| Crystal | Space group | Functional | PBE adsorption energy E_ads of H [eV] |
|---|---|---|---|
| MgCuGe(001) | P4/nmm, No. 129 | DFT-PBE | 0.05 |